Calculated properties

PBE+rVV10L gives cubic WO$_3$ (tungsten trioxide) (#221) ((110) in-plane biaxial strain of +0.8%) an E(ε) − E(0) of 2.182 meV atom⁻¹ and an average in-plane stress (tensile positive) of 3.359 GPa.
PET-OMat-S (machine-learned potential) gives inverse perovskite Sc$_3$InN (ε$_{biax}$ = +1% in the (001) plane, all other strains zero) an E(ε) − E(0) of 2.790 meV atom⁻¹ and an average in-plane stress (tensile positive) of 2.448 GPa.
LDA gives an ultrathin sheet of ordered Sn$_{0.5}$Si$_{0.25}$Ge$_{0.25}$Se$_2$ (in-plane strain: +2.4%, biaxial) an E(ε) − E(0) of 13.23 meV atom⁻¹ and a mean normal membrane stress (tension positive) of 2.178 N/m.
PET-MAD-S 1.6 (machine-learned potential) gives orthorhombic ordered Mg$_{0.5}$Zn$_{0.5}$O (#26) (uniaxial strain ε = -1.6% along [100]) an E(ε) − E(0) of 1.237 meV atom⁻¹ and a uniaxial stress (tension positive) of -2.104 GPa.
PET-OMat-S (machine-learned potential) gives SnGe3 (P-3m1) (+0.8% biaxial strain in the (0001) plane) an E(ε) − E(0) of 1.253 meV atom⁻¹ and an average in-plane stress (tensile positive) of 0.917 GPa.
GGA-PBEsol gives tetragonal Ba2 O6 Sn1 Ti1 (#99) (uniaxial strain ε = -1.5% along [110]) an E(ε) − E(0) of 2.414 meV atom⁻¹ and a uniaxial stress (tension positive) of -3.725 GPa.
GGA-PBEsol gives hexagonal S2 Sc1 Tl1 (#194) (ε$_{biax}$ = +2% in the (10$\bar{1}$0) plane, all other strains zero) an E(ε) − E(0) of 7.378 meV atom⁻¹ and an average in-plane stress (tensile positive) of 2.539 GPa.
MACE-MPA-0 (machine-learned potential) predicts that orthorhombic Ir1 O5 W1 (#38) ((001) in-plane biaxial strain of -1.6%) has an E(ε) − E(0) of 10.50 meV atom⁻¹ and an average in-plane stress (tensile positive) of -7.939 GPa.
GGA-PBE gives tetragonal Ga1 O6 Pb2 Sb1 (#123) ((100) in-plane biaxial strain of +1%) an E(ε) − E(0) of 1.930 meV atom⁻¹ and an average in-plane stress (tensile positive) of 2.588 GPa.
GGA-PBE gives rhombohedral Ga1 In1 O3 (#155) ((11$\bar{2}$0) in-plane biaxial strain of -1.5%) an E(ε) − E(0) of 4.780 meV atom⁻¹ and an average in-plane stress (tensile positive) of -4.221 GPa.
GGA-PBE gives a sheet of WS2 (+2% biaxial strain in its plane) an E(ε) − E(0) of 12.10 meV atom⁻¹ and a mean normal membrane stress (tension positive) of 3.268 N/m.
r²SCAN gives GeSn2N4 (P21/m) (+2% uniaxial strain along [001]) an E(ε) − E(0) of 2.342 meV atom⁻¹ and a uniaxial stress (tension positive) of 2.595 GPa.
GGA-PBEsol gives rhombohedral ordered SnSe$_{0.2}$Te$_{0.8}$ (#166) ((0001) in-plane biaxial strain of +0.5%) an E(ε) − E(0) of 0.321 meV atom⁻¹ and an average in-plane stress (tensile positive) of 0.353 GPa.
SevenNet-0 (machine-learned potential) gives T1-phase sodium niobate (#63) ((001) in-plane biaxial strain of -1.5%) an E(ε) − E(0) of 4.398 meV atom⁻¹ and an average in-plane stress (tensile positive) of -3.812 GPa.
PET-OMat-S (machine-learned potential) predicts that rhombohedral As1 Ba3 O8 P1 (#160) (uniaxial strain ε = +3% along [0001]) has an E(ε) − E(0) of 4.204 meV atom⁻¹ and a uniaxial stress (tension positive) of 2.690 GPa.
GGA-PBE gives HfWO5 (Pm) (-1% biaxial strain in the (001) plane) an E(ε) − E(0) of 2.702 meV atom⁻¹ and an average in-plane stress (tensile positive) of -3.156 GPa.
PET-MAD-S 1.6 (machine-learned potential) predicts that Mg2CdZnSe4 (Pm) (+2% uniaxial strain along [100]) has an E(ε) − E(0) of 2.184 meV atom⁻¹ and a uniaxial stress (tension positive) of 1.363 GPa.
r²SCAN predicts that cubic cadmium sulfide (#216) (+2% strain along [001], no Poisson relaxation) has an E(ε) − E(0) of 1.878 meV atom⁻¹ and a uniaxial stress (tension positive) of 1.450 GPa.
PET-OMat-S (machine-learned potential) gives rhombohedral In2 N7 Sc5 (#166) (ε$_{biax}$ = +2.25% in the (0001) plane, all other strains zero) an E(ε) − E(0) of 16.81 meV atom⁻¹ and an average in-plane stress (tensile positive) of 9.599 GPa.
GGA-PBE gives antifluorite lithium oxide (ε$_{biax}$ = +2% in the (111) plane, all other strains zero) an E(ε) − E(0) of 3.858 meV atom⁻¹ and an average in-plane stress (tensile positive) of 3.451 GPa.
MACE-MPA-0+D3(BJ) (machine-learned potential) gives tetragonal In1 N2 Y1 (#129) ((001) in-plane biaxial strain of +1.5%) an E(ε) − E(0) of 5.528 meV atom⁻¹ and an average in-plane stress (tensile positive) of 4.193 GPa.
GGA-PBEsol predicts that tetragonal Ag2 Ni1 Sn1 (#129) ((110) in-plane biaxial strain of +2%) (remark: doubtful) has an E(ε) − E(0) of 5.179 meV atom⁻¹.
PET-OMat-S (machine-learned potential) predicts that rhombohedral Al3 Ga4 P7 (#160) ((0001) in-plane biaxial strain of +1%) has an E(ε) − E(0) of 2.330 meV atom⁻¹ and an average in-plane stress (tensile positive) of 1.750 GPa.
PET-OMat-S (machine-learned potential) predicts that tetragonal Co1 Ni1 Si2 (#123) (ε$_{biax}$ = -3.6% in the (100) plane, all other strains zero) has an E(ε) − E(0) of 39.33 meV atom⁻¹ and an average in-plane stress (tensile positive) of -17.54 GPa.
PBE+D3(BJ) predicts that trigonal Mo2 Nb1 S8 W1 (#156) ((0001) in-plane biaxial strain of +2%) has an E(ε) − E(0) of 11.05 meV atom⁻¹ and an average in-plane stress (tensile positive) of 5.122 GPa.
SevenNet-l3i5 (machine-learned potential) gives orthorhombic ordered Sr$_{0.5}$Ca$_{0.5}$RuO$_3$ (#44) (uniaxial strain ε = -0.75% along [100]) an E(ε) − E(0) of 0.310 meV atom⁻¹ and a uniaxial stress (tension positive) of -1.099 GPa.
GFN1-xTB (tight binding) gives NiSi2 (Fm-3m) (-4.5% uniaxial strain along [001], other dimensions held) an E(ε) − E(0) of 11.90 meV atom⁻¹ and a uniaxial stress (tension positive) of -5.988 GPa.
SevenNet-0 (machine-learned potential) predicts that rhombohedral Fe1 Ni1 O6 Ti2 (#146) ((0001) in-plane biaxial strain of -2%) has an E(ε) − E(0) of 6.709 meV atom⁻¹ and an average in-plane stress (tensile positive) of -5.100 GPa.
GFN1-xTB (tight binding) predicts that CoNiSi4 (P4/mmm) (-0.75% uniaxial strain along [100]) has an E(ε) − E(0) of 0.337 meV atom⁻¹ and a uniaxial stress (tension positive) of -0.804 GPa.
GGA-PBE gives trigonal ordered Sn$_{0.125}$Si$_{0.375}$Ge$_{0.5}$ (#156) (ε$_{biax}$ = +3.6% in the (0001) plane, all other strains zero) an E(ε) − E(0) of 28.82 meV atom⁻¹ and an average in-plane stress (tensile positive) of 4.970 GPa.
PET-OMAD-S (machine-learned potential) gives CdZn4SSe4 (R3m) (+1.5% uniaxial strain along [0001]) an E(ε) − E(0) of 1.505 meV atom⁻¹ and a uniaxial stress (tension positive) of 1.422 GPa.
GGA-PBEsol gives luzonite-type In$_{0.25}$Ga$_{0.75}$As ((001) in-plane biaxial strain of -1.2%) an E(ε) − E(0) of 2.253 meV atom⁻¹ and an average in-plane stress (tensile positive) of -1.273 GPa.